First-principles data

NdFeTe3 in #12
functional: r²SCAN+rVV10
remark: 4f moments left out
maximum local magnetic moment: 3.15 μB
magnetization: 0.00 T
absolute DOS spin polarization at EF: 0.00 %
FM stabilisation energy against the most favourable competing order: -159 meV per magnetic atom